K2ThW3O12 (space group R-3m) was studied in r2SCAN, where its valence-band hole effective mass within the ab plane equals 3.3 m_0 and its hole eff. mass (c direction) equals 1.3 m_0.